Computed values

a-InGaZnO (In:Ga:Zn = 4:1:1), O atom (bonded to 3 In and 1 Zn; 3.91 Å from the defect) at interstitial H (charge -1; as a hydroxyl; nearest metals Zn at 2.5 Å, In at 2.8 Å, In at 2.8 Å, Ga at 3.0 Å and Ga at 3.1 Å)
functional: LAK on r2SCAN geometries
remark: such values missed their lab check; a learned potential made the glass; it may ionize in a larger cell; metals trap two of the electrons, and in HSE06 such forms are almost never as stable as charge +1
¹⁷O QCC (C_Q): -2.11 MHz

amorphous InGaZnO4 (cooled at 270 K/ps), O atom (bonded to 1 In and 2 Zn at 1.89 to 2.07 Å), defect-free, quenched sample 7
functional: r2SCAN with semicore states
remark: such values missed their lab check; a learned potential made the glass
¹⁷O QCC (C_Q): 3.78 MHz

amorphous In-Ga-Zn oxide (In:Ga:Zn = 2:1:1), O atom (bonded to 2 In and 1 Ga at 1.86 to 2.16 Å), defect-free, quenched sample 1
functional: r2SCAN with semicore states
remark: such values missed their lab check; a learned potential made the glass
¹⁷O QCC (C_Q): 5.09 MHz

a-InGaZnO (In:Ga:Zn = 2:1:2), O atom (bonded to 1 Ga and 3 Zn; 2.46 Å from the defect) at interstitial H (charge -1; as a hydroxyl; nearest metals Ga at 2.4 Å, Zn at 2.4 Å, Zn at 2.6 Å, Zn at 2.7 Å and Zn at 2.9 Å)
functional: LAK on r2SCAN geometries
remark: such values missed their lab check; a learned potential made the glass; metals trap two of the electrons, and in HSE06 such forms are almost never as stable as charge +1; includes a lasting rearrangement of the glass
¹⁷O QCC (C_Q): 1.95 MHz

a-InGaZnO (In:Ga:Zn = 1:3:2), O atom (bonded to 1 In, 1 Ga and 1 Zn; 3.40 Å from the defect) at interstitial H (charge -1; as a hydroxyl; nearest metals Zn at 2.4 Å, Zn at 2.5 Å, Ga at 2.5 Å, Zn at 2.8 Å and In at 3.1 Å)
functional: DFT (r2SCAN)
remark: such values missed their lab check; a learned potential made the glass; metals trap two of the electrons, and in HSE06 such forms are almost never as stable as charge +1; includes a lasting rearrangement of the glass
¹⁷O QCC (C_Q): 5.50 MHz
electric-field-gradient (EFG) asymmetry η: 0.14

non-crystalline Ga2O3, O atom (bonded to 4 Ga at 1.84 to 2.15 Å), defect-free, quenched sample 1
functional: HSE06 on r2SCAN geometries
remark: such values missed their lab check; a learned potential made the glass; the sign means little, as η is near 1
¹⁷O QCC (C_Q): 2.76 MHz

a-InZnO (In:Zn = 1:5), O atom (bonded to 2 In and 2 Zn; 3.99 Å from the defect) at interstitial H (charge -1; as a hydroxyl; nearest metals Zn at 2.4 Å, Zn at 2.5 Å, In at 2.6 Å, Zn at 2.7 Å and In at 2.9 Å)
functional: LAK on r2SCAN geometries
remark: such values missed their lab check; a learned potential made the glass; it may ionize in a larger cell; metals trap two of the electrons, and in HSE06 such forms are almost never as stable as charge +1
¹⁷O QCC (C_Q): 3.91 MHz

a-InGaZnO (In:Ga:Zn = 1:2:1), O atom (bonded to 2 In, 1 Ga and 1 Zn; 3.77 Å from the defect) at interstitial H (charge +1; as a hydroxyl; nearest metals In at 2.7 Å, Ga at 2.9 Å, In at 2.9 Å, Ga at 3.2 Å and Ga at 3.3 Å)
functional: DFT (r2SCAN)
remark: such values missed their lab check; a learned potential made the glass; includes a lasting rearrangement of the glass
¹⁷O QCC (C_Q): -0.76 MHz
electric-field-gradient (EFG) asymmetry η: 0.74